When Ba8IrPt2Au [Cmmm] is calculated with DFT (r2SCAN), the formation energy is -0.57 eV per atom. When Na3Y3PaS8 [R-3m] is calculated with DFT (r2SCAN), the formation energy is -2.08 eV per atom. We ran DFT (r2SCAN) on LaCuAuSi2 [I-4m2] and found that its formation energy is -0.66 eV per atom. When Ru3Rh [Pmm2] is calculated with DFT (r2SCAN), the formation energy is 0.01 eV per atom. When La2Ag3Zn4In [P-4m2] is calculated with DFT (r2SCAN), the formation energy is -0.31 eV per atom. When BaAg2Cl8 [I422] is calculated with r2SCAN+rVV10, the formation energy is -1.11 eV per atom. We ran DFT (r2SCAN) on K3BiTa2O9 [P-3m1] and found that its formation energy is -2.36 eV per atom. We ran r2SCAN+rVV10 on AgHP2O6 [C2/c] and found that its formation energy is -1.80 eV per atom. We ran DFT (r2SCAN) on Y2RuAg2 [I4/mmm] and found that its formation energy is -0.35 eV per atom. When C14H12Cl2F3NO5 [P1] is calculated with r2SCAN+rVV10, the formation energy is -0.52 eV per atom. When AgZn4Ga2 [P1] is calculated with DFT (r2SCAN), the formation energy is 0.08 eV per atom. We ran DFT (r2SCAN) on Y2Sc [C2/m] and found that its formation energy is 0.03 eV per atom.